Calculated properties

1. Cs$_2$MoBr$_2$F$_4$ (No. 139): r2SCAN+U+rVV10 energy separation to the next valence band of the same spin 0.00 eV
2. SrRu$_2$O$_6$ (No. 162): DFT-r2SCAN energy separation to the next valence band of the same spin 0.00 eV